DFT results

Formula, Case, Functional, Remark, Energy change on moving the solute from its most stable bulk Mo site to the most stable segregation site (negative if bound) [eV]
C-decorated Σ9 (221)[1-10] symmetric tilt grain boundary in bcc Mo, with 1.12 solute atoms per square nanometre, r2SCAN, this method missed its lab check, -2.23